Simulation summary

Li$_{2}$Cu$_{2}$ZrS$_{4}$ in C2/m
functional: r²SCAN
splitting of the top two valence bands: 0.14 eV